Simulation summary

r2SCAN+rVV10 gives tetragonal Eu1 H1 I1 (space group P4/nmm) an effective hole mass parallel to the ab plane of 24 m0.
HSE06 predicts that orthorhombic Br1 Gd3 O4 (space group Cmcm) has a calculated smallest valence-to-conduction band separation at the same k-point of 5.50 eV.
r2SCAN gives monoclinic B1 S2 Zr3 (space group C2/m) a bare Drude plasma energy of 2.60 eV, a smallest principal Drude plasma energy ħω_p of 1.83 eV, a position of the lowest plasmon resonance of 19.83 eV, a solar energy absorption of an opaque layer of 49 %, a luminous transmittance T_lum for a 10 nm thin film of 34 % and a spectral width of the hyperbolic regime of 0.00 eV.
r2SCAN+rVV10 predicts that BaPt2BiSb (space group P21/m) has an E_form of -0.78 eV atom⁻¹.